Sc2Ti2BiSb (I4mm)
functional: PBEsol
volume: 20.8 Å³/atom

MgIrZn₂O₆ (R3, #146), at p = 10 GPa
functional: r2SCAN
volume: 9.9 Å³/atom

BaPdO₃ (P6₃/mmc, #194)
functional: HSE06
volume: 14.8 Å³/atom

1T-NbS2 (P-3m1)
functional: r2SCAN+D3(BJ)
volume: 19.2 Å³/atom